Simulation summary

Task: estimate the B2GP-PLYP-D3(BJ)//ωB97X-D3(BJ) result for the gas-phase dissociative ionization e⁻ + InF3(PMe3) → InF2(PMe3) + F⁺ + 2 e⁻ (remark: not checked against measurements).
Answer: thermochemical threshold at 0 K 22.20 eV

Task: estimate the PBEsol + Boltzmann transport with a constant mean free path result for LaRuSi [P4/nmm] (r2SCAN structure) (remark: the same calculation in r2SCAN missed its lab check).
Answer: apparent carrier concentration from the magnitude of the mean Hall coefficient at 295 K 4.99 ×10²² cm⁻³ and Hall mobility μ_H at 295 K per nanometer of mean free path 0.811 cm2/V·s

Q: What does DFT-LDA give for La-substituted polar orthorhombic Hf0.5Zr0.5O2 with La on 6.25% of cation sites and 1.56% of the O sites vacant to compensate it ((001) film at 0% biaxial strain, one quasi-random Hf15Zr15La2O63 cell) (remark: not checked against measurements)?
A: The a-axis length is 5.225 Å, the unit-cell parameter b is 5.022 Å and the lattice parameter c is 5.059 Å.

Q: What does rev-vdW-DF2 give for single Cs atom on freestanding pristine monolayer 1H-TaS2 (at the transition state for passing through)?
A: The distance of the atom from the monolayer mid-plane is 0.13 Å, the Bader charge of Cs is 0.57 e, the Hirshfeld spin population of Cs, N↑ − N↓ is 0.00 μ_B, the total spin magnetic moment is 0 μ_B, the distance of closest approach between Cs and Ta atoms is 2.58 Å and the distance of closest approach between Cs and S atoms is 2.76 Å.

Task: estimate the transition-state theory with Eckart tunneling on ωB97M-V//ωB97X-D3(BJ) result for the gas-phase reaction HF + cyclo[OSiH2OSiH2] → HOSiH2OSiH2F (second reactant: a molecular model of a siloxane ring of two Si; surface modeled: silica) (remark: not checked against measurements).
Answer: log10 of the high-pressure-limit rate constant (cm³ molecule⁻¹ s⁻¹) at 100 °C -16.3, log10 of the high-pressure-limit rate constant (cm³ molecule⁻¹ s⁻¹) at 200 °C -15.5, log10 of the high-pressure-limit rate constant (cm³ molecule⁻¹ s⁻¹) at 300 °C -15.0 and log10 of the high-pressure-limit rate constant (cm³ molecule⁻¹ s⁻¹) at 400 °C -14.6

Task: estimate the r2SCAN-D4/SMD//B3LYP-D4 result for aqueous Y-O scission with the HF/H3O⁺ pair as the etchant (Y(OH)F(H2O)-OY(OH)2(H2O) cluster for Y2O3) (3 further explicit waters, etchant at 1 mol/L, its parts already together, a path on which the metal first binds the new group) (remark: this method missed its lab check; the change with temperature is unreliable; rough, as its top isn't a saddle; the metal has fewer neighbors than in many solids, so may react far more easily than its film; the metal may hold too few waters; ωB97M-V's barriers on metals are below measured ones; forms with a further bridge, which can be much lower, were left out).
Answer: per-bond log10 TST rate (rate in s⁻¹) for 1 M preassociated etchant at T = 80 °C 6.2

Q: What does transition-state theory on r2SCAN+rVV10 give for H2 adsorbed on Cu(100), with half a layer of Cl in fourfold hollows (c(2×2)) (1.01 nm² cell) (remark: not checked against measurements)?
A: The log10 of the prefactor of molecular desorption in s⁻¹ at 250 °C is 11.5, the log10 of the rate coefficient for molecular desorption in s⁻¹ at 150 °C is 12.1, the log10 of the rate coefficient for molecular desorption in s⁻¹ at 250 °C is 12.0, the log10 of the rate coefficient for molecular desorption in s⁻¹ at 350 °C is 11.9 and the log10 of the rate coefficient for molecular desorption in s⁻¹ at 450 °C is 11.8.

Q: What does rev-vdW-DF2//r2SCAN+rVV10 give for Si2H6 adsorbed on 4H-SiC(0001), with one OH on each top Si atom (coverage 1.02 per nm², intact) (remark: not checked against measurements; an idealized termination)?
A: The energy of adsorption, negative when adsorption is favorable is -0.26 eV.